Computed values

At the r²SCAN+rVV10 with HSE06 band edges level, a S vacancy (V$_{S}$) in KDyS$_2$ in R-3m (remark: further charges may be stable; 4f levels left out) shows an ε(+2/+1) − E$_v$ of 1.80 eV, an E$_c$ − ε(+2/+1) of 1.42 eV, an ε(+1/0) − E$_v$ of 2.80 eV and an E$_c$ − ε(+1/0) of 0.41 eV.
According to r²SCAN, S at infinite dilution in MoN in P6$_3$/mmc (remark: it replaces N; with a chemical potential of -1.09 eV for the replaced atom) has an enthalpy of solution from the pure element of 1.03 eV.
At the HSE level, the Mg–La complex (Mg$_{Hf}$–La$_{Hf}$) in monoclinic HfO$_2$ in P2$_1$/c (remark: the host may rearrange around La_Hf–Mg_Hf(-1)) shows an association energy ((La$_{Hf}$–Mg$_{Hf}$)$^{-1}$ formed from La$_{Hf}^{-1}$ + Mg$_{Hf}^{0}$, positive means attraction) of 0.97 eV.
At the r²SCAN with HSE06 band edges level, Li on Ca's site in Ca3SbBO3 in P63/mmc (site 4f at 1/3 2/3 0.61) (remark: further charges may be stable) shows an ε(0/-1) − E$_v$ of 0.86 eV and an E$_c$ − ε(0/-1) of 2.03 eV.
At the r²SCAN level, a disordered solid solution of NiAl$_{1-x}$Zn$_x$ (x = 0.267) in Pm-3m shows an enthalpy of formation of -0.56 eV/atom.
At the DD-RSH-CAM level, a Nb interstitial (Nb$_{i}$) in DyNbO$_4$ in I4$_1$/a (remark: 4f levels left out) shows an ε(+5/+3) − E$_v$ of 3.50 eV, an E$_c$ − ε(+5/+3) of 3.12 eV, an ε(+3/+2) − E$_v$ of 3.94 eV, an E$_c$ − ε(+3/+2) of 2.68 eV, an ε(+2/+1) − E$_v$ of 4.07 eV and an E$_c$ − ε(+2/+1) of 2.55 eV.
According to r²SCAN with HSE06 band edges, antisite Sr on the Lu sublattice (Sr$_{Lu}$) in SrLuCuS$_3$ in Cmcm (under the most favorable growth conditions for the defect) has a defect formation energy of the 0 charge state for E$_F$ at the valence band edge of 1.45 eV and a defect formation energy of the -1 charge state for E$_F$ at the valence band edge of 1.50 eV.
According to r²SCAN with HSE06 band edges, a Na vacancy (V$_{Na}$) in Na$_2$BeSiO$_4$ in P2$_1$/c (4e site (0.26, 0.68, 0.14)) (remark: further charges may be stable) has a 0–0 transition energy for electron capture starting from charge state 0 of 4.69 eV, a Franck–Condon shift for electron capture at charge 0 of 1.44 eV, an average phonon energy ⟨ħω⟩ for electron trapping at a defect of charge 0 of 81 meV, a lower bound on the HR factor for electron capture at charge 0 of 17.8, a classical barrier for electron capture by multiphonon emission at a center of charge 0 of 1.82 eV and an E$_{em}$ (radiative e⁻ capture, initial charge 0) of 3.24 eV.
According to r²SCAN+rVV10, the (210) surface of Ga3AlSb4 in P-43m (ending in half a plane of Sb over GaAl and, on the other side, ending in half a plane of Sb over 2 Ga) has an average surface formation energy of 0.86 J m-2, an unoccupied surface-state depth (E$_c$ − E$_{ss}$) of 0.12 eV and a mean direction-averaged surface stress (tensile positive) of 1.3 N/m.
At the RPA+ on HSE06's orbitals level, Br diffusing interstitially in GaSb (-1 charge state) (remark: In r2SCAN, at the highest saddle, a mostly filled level lies 0.26 eV above the host's conduction edge, so with that method's gap the defect may not hold this charge there; not checked against measurements) shows an E$_{mig}$ for diffusion in three dimensions of 0.89 eV.
According to r²SCAN with HSE06 band edges, a H interstitial (H$_{i}$) in Nb$_2$MoO$_8$ in P1 (under the most favorable growth conditions for the defect) (remark: further charges may be stable) has a defect formation energy of the +1 charge state for E$_F$ at the valence band edge of -2.10 eV.
According to DD-RSH-CAM, a H interstitial (H$_{i}$) in InSbO$_4$ in P2$_1$/c has an ε(+1/0) − E$_v$ of 4.00 eV and an E$_c$ − ε(+1/0) of 0.02 eV.
At the RPA+ on HSE06's orbitals level, O diffusion via vacancies in rutile TiO$_2$ (+2 charge state) (remark: not checked against measurements) shows an E$_m$ (second-shortest jump, 2.78 Å) of 1.28 eV.
At the HSE level, the CdS (01-12) surface in R3m (a half-occupied layer of S termination above Cd and Cd, from the bulk band edges) shows a conduction band minimum below the vacuum level of 4.77 eV. Experiment gives CdS (P63mc) an electron affinity of 4.5 eV.
At the r²SCAN+rVV10 with HSE06 band edges level, S on Se's site in InGeSe in R-3m (in the growth that favours it most) shows a defect formation energy of the 0 charge state for E$_F$ at the valence band edge of 0.07 eV.
At the r²SCAN level, the (0001) surface of TiMn2 in P63/mmc (ending in half a plane of Mn over Ti) shows an on-site magnetic moment μ of the outermost Mn atoms of 4.02 μ_B and an on-site magnetic moment μ of the outermost Ti atoms of 1.17 μ_B.